Calculated properties

Compound  Symmetry  Case  Method  Volume [Å³ per atom]
ZrHfO4  Pmmn, No. 59  under uniaxial strain of +1% in the [100] direction  PET-OMat-S+D3(BJ) (machine-learned potential)  11.2
B2AlP2As  P3m1  +1.2% uniaxial strain along [0001]  PBE  15.5